First-principles data

Crystal & System & Functional & Remark & Result \\
\hline
O vacancy with added OH near the interface of nitrided SiO2 on the polar faces of 4H-SiC & 0.9 Å into the amorphous SiO2 from interface 1, the Si face, (0001), of 4H-SiC against nitrided SiO2 & DFT (r2SCAN) & one site in one model; a lower structure may be missing; not checked against measurements & energy released on binding a free OH radical (positive if bound), charge +1 throughout 6.39 eV; energy released on binding a free OH radical (positive if bound), charge 0 throughout 3.38 eV; binding energy (positive if bound) relative to a free OH radical (Fermi level at the VBM of 4H-SiC) 6.12 eV; binding energy (positive if bound) relative to a free OH radical (Fermi level at mid-gap of 4H-SiC) 4.82 eV; binding energy (positive if bound) relative to a free OH radical (Fermi level at the CBM of 4H-SiC) 3.52 eV \\
three-N-backbonded Ga dangling bond plus OH near the interface between Si$_3$N$_4$ and the polar faces of Al$_{0.25}$Ga$_{0.75}$N & 0.6 Å into the Al0.25Ga0.75N from interface 1, the metal face, (0001), of Al0.25Ga0.75N against Si3N4 & DFT (r2SCAN) & one site in one model; the site was built around H, so may be tight; a lower structure may be missing; the passivant also bonds to other atoms; its depth differs with its charge; not checked against measurements & energy released on binding a free OH radical (positive if bound), charge 0 throughout 5.51 eV; E$_{bind}$ (gas-phase OH radical reference, >0 = bound), E$_F$ at midgap of Al$_{0.25}$Ga$_{0.75}$N 4.77 eV \\
O vacancy with added OH near the interface of SiO2 on Si0.75Ge0.25(001) strained to Si & 0.3 Å into the Si0.75Ge0.25 from interface 1 & DFT (r2SCAN) & one site in one model; a lower structure may be missing; not checked against measurements & E$_b$ (positive = bound) vs. free OH radical, E$_F$ = E$_{VBM}$ of Si$_{0.75}$Ge$_{0.25}$ 4.48 eV; E$_{bind}$ (gas-phase OH radical reference, >0 = bound), E$_F$ at midgap of Si$_{0.75}$Ge$_{0.25}$ 4.20 eV; E$_{bind}$ (> 0 for bound) with respect to free OH•, E$_F$ at CBM(Si$_{0.75}$Ge$_{0.25}$) 3.91 eV \\
Ge dangling bond (backed by three O) with added OH near the interface of nitrided GeO2 on Ge(001) & 5.1 Å into the amorphous GeO2 from interface 1 & HISS & one site in one model; the defect moves or rebonds away from this site; the site was built around H, so may be tight; a lower structure may be missing; not checked against measurements & E$_b$(OH) relative to the isolated OH radical, E$_b$ > 0 if bound, E$_F$ = E$_V$ of Ge 4.15 eV \\